[SevenNet-l3i5 (machine-learned potential)] InGa2AlAs4 (Cm): E_f = -0.4 eV/atom
[PBE+D3(BJ)] rhombohedral ordered In0.5Ga0.5AlO3 (#146): calculated energy gap = 3.2 eV